ordered In0.5Ga0.5S0.5Se0.5, sheet by LAK => computed band gap 2.79 eV